DFT results

r²SCAN+U predicts that CoFeVO4 in Imma has a net magnetization of 0.0 μ_B/atom.
r²SCAN+rVV10 gives TcBr3 in P-62m a net magnetization of 0.0 μ_B/atom.
r²SCAN gives K3ZnP2H in Cm a net magnetization of 0.0 μ_B/atom.
PBEsol gives Ra2SrTeO6 in I4/m a net magnetization of 0.0 μ_B/atom.
r²SCAN+U+rVV10 predicts that MgCrO3 in Pc (remark: the magnetic order is undecided) has a net magnetization of 0.4 μ_B/atom.
r²SCAN gives Sc2Mn3Os in P6_3/mmc a net magnetization of 0.0 μ_B/atom.
r²SCAN gives CsBaBi in P4/nmm a net magnetization of 0.0 μ_B/atom.
r²SCAN gives GaZrTe in P4/nmm a net magnetization of 0.0 μ_B/atom.
r²SCAN predicts that CsCrO2 in I-42d has a net magnetization of 0.8 μ_B/atom.
r²SCAN gives KLiS2O7 in C2 a net magnetization of 0.0 μ_B/atom.
r²SCAN gives TaOsP in Pnma a net magnetization of 0.0 μ_B/atom.
PBE gives CaTa2B6 in P6/mmm a net magnetization of 0.0 μ_B/atom.
PBE predicts that MgTi2Co4Be in P4/mmm has a net magnetization of 0.0 μ_B/atom.
r²SCAN predicts that SrSc2ThO6 in Pmc2_1 has a net magnetization of 0.0 μ_B/atom.
r²SCAN+D3 predicts that bromine (Br) in Pm-3m has a net magnetization of 0.0 μ_B/atom.
optB86b-vdW gives PbFCl-type bismuth oxybromide a net magnetization of 0.0 μ_B/atom.
r²SCANh gives LiMgMn2Te4 in I-4 a net magnetization of 1.1 μ_B/atom.
PBE gives L12 trinickel aluminide a net magnetization of 0.2 μ_B/atom. When Ni3Al (Pm-3m) is measured, the saturation moment per atom is 0.0563 μB (magnetization measurement).
PBEsol gives Ag2RaGeS4 in I222 a net magnetization of 0.0 μ_B/atom.
r²SCAN gives protactinium diantimonide (PaSb2) in P4/nmm a net magnetization of 0.0 μ_B/atom.
r²SCAN gives CrB-type calcium monosilicide in Cmcm a net magnetization of 0.0 μ_B/atom.
r²SCAN+U gives NaBiV2O6 in I4mm a net magnetization of 0.0 μ_B/atom.
r²SCAN gives ZnGe2P2 in P1 a net magnetization of 0.0 μ_B/atom.
HSE06 predicts that Na2PtBi in F-43m has a net magnetization of 0.0 μ_B/atom.